Calculated properties

* gaseous MoH(CO)⁻, quintet, anion of: carbonylhydridomolybdenum: B2GP-PLYP-D3(BJ)//ωB97X-D3(BJ) (remark: a ground state's spin is unsure; spin-contaminated) E(triplet) − E(quintet) 0.04 eV
* gaseous RuI⁻, quintet, anion of: ruthenium monoiodide: ωB97M-V//ωB97X-D3(BJ) (remark: the triplet is spin-contaminated, so the true gap may differ much) E(triplet) − E(quintet) 0.15 eV
* gaseous W(CO)(NH3), name: ammine(carbonyl)tungsten: PBE0-D3(BJ)//ωB97X-D3(BJ) (remark: the triplet is spin-contaminated, so the true gap may differ much) E(triplet) − E(quintet) 0.32 eV
* gaseous Ru(acac)⁻, quintet, anion of: (acetylacetonato)ruthenium: r2SCAN-D4//ωB97X-D3(BJ) (remark: the triplet is spin-contaminated, so the true gap may differ much) E(triplet) − E(quintet) 0.32 eV
* gaseous NiOF⁺, quintet, cation of: fluorooxonickel: PBE0-D3(BJ)//ωB97X-D3(BJ) (remark: the triplet is spin-contaminated, so the true gap may differ much; a ground state's spin is unsure) E(triplet) − E(quintet) 0.46 eV
* gaseous FeH2(CO), name: carbonyldihydridoiron: r2SCAN-D4//ωB97X-D3(BJ) (remark: a ground state's spin is unsure) E(triplet) − E(quintet) -0.25 eV
* gaseous MoCl2(CO), name: carbonyldichloromolybdenum: PBE0-D3(BJ)//ωB97X-D3(BJ) (remark: a ground state's spin is unsure) E(triplet) − E(quintet) 0.09 eV
* gaseous VMe2⁻, quintet, anion of: dimethylvanadium: ωB97M-V//ωB97X-D3(BJ) (remark: the triplet is spin-contaminated, so the true gap may differ much) E(triplet) − E(quintet) 0.16 eV
* gaseous Nb(NEt2), name: (diethylamido)niobium: r2SCAN-D4//ωB97X-D3(BJ) (remark: the triplet is spin-contaminated, so the true gap may differ much) E(triplet) − E(quintet) 0.49 eV
* gaseous RuFCl2⁻, quintet, anion of: dichlorofluororuthenium: ωB97M-V//ωB97X-D3(BJ) E(triplet) − E(quintet) 0.41 eV
* gaseous W(NH2)2, name: diamidotungsten: r2SCAN-D4//ωB97X-D3(BJ) (remark: a ground state's spin is unsure) E(triplet) − E(quintet) 0.40 eV
* gaseous Fe(iPr-amd)⁻, quintet, anion of: (N,N'-diisopropylacetamidinato)iron: ωB97M-V//ωB97X-D3(BJ) (remark: the triplet is spin-contaminated, so the true gap may differ much) E(triplet) − E(quintet) 0.58 eV
* gaseous W(CO)(N2), name: carbonyl(dinitrogen)tungsten: r2SCAN-D4//ωB97X-D3(BJ) (remark: a ground state's spin is unsure) E(triplet) − E(quintet) 0.06 eV
* gaseous Ru(NMe2)⁺, quintet, cation of: (dimethylamido)ruthenium: r2SCAN-D4//ωB97X-D3(BJ) (remark: the triplet is spin-contaminated, so the true gap may differ much; a ground state's spin is unsure) E(triplet) − E(quintet) 0.04 eV
* gaseous MoCl2(NH2)⁻, quintet, anion of: amidodichloromolybdenum: PBE0-D3(BJ)//ωB97X-D3(BJ) E(triplet) − E(quintet) 0.52 eV
* gaseous IrFCl⁺, quintet, cation of: chlorofluoroiridium: PBE0-D3(BJ)//ωB97X-D3(BJ) (remark: the triplet is spin-contaminated, so the true gap may differ much) E(triplet) − E(quintet) 0.37 eV